{"compound": "Ta2Nb2CrN5", "space_group": "#107", "system": "(1 1 0)-oriented surface, 8.6 Å film", "method": "PBEsol", "remark": "not the ground state", "surface energy per unit area [J/m²]": 1.33}
{"compound": "Re2SSe3", "space_group": "P-1", "system": "Br substituting for Se (site 2 of 3), 1 in 18", "method": "HSE06+D3(BJ)", "remark": "doubtful: it includes the strain energy of another functional's geometry", "substitutional energy [eV]": 1.19}
{"compound": "ScIrAl2", "space_group": "#63", "system": "(0 0 1)-oriented surface, 10.5 Å film", "method": "LDA", "remark": "doubtful: it includes the strain energy of another functional's geometry", "surface energy per unit area [J/m²]": 1.92}
{"compound": "La2Ir4CuP3", "space_group": "#115", "method": "PBEsol", "mean density of states in a window of roughly ±0.4 eV centred on E_F [states/eV per atom]": 0.425}
{"compound": "LaIrPdGa2", "space_group": "#129", "system": "neutral palladium monovacancy (V_Pd), 30-atom cell, from the pure elements", "method": "PBEsol", "formation enthalpy [eV]": 1.57}
{"compound": "BaSn2Te3", "space_group": "P-1", "system": "(010) surface, 14.0 Å film", "method": "LDA", "VBM depth below vacuum [eV]": 5.53}
{"compound": "ordered Cs0.5Rb0.5KPtTe2", "space_group": "#5", "method": "PBEsol", "bulk modulus [GPa]": 24}
{"compound": "ordered Ga0.875Al0.125As", "space_group": "#146", "system": "titanium-for-gallium substitution (Ti_Ga) (site 3 of 3), 1 in 14", "method": "AM05", "total spin magnetic moment of the cell [Bohr magnetons]": 0.926, "largest local magnetic moment (spin contribution) [Bohr magnetons]": 0.614}